Simulation summary

formula & symmetry & functional & result \\
\hline
SbGaN$_{2}$ & No. 115 & DFT-LDA & cell volume per atom 14 Å³/atom \\
AgGaSeTe & No. 160 & PBE+D3(BJ) & E$_{form}$ 0.0 eV/atom \\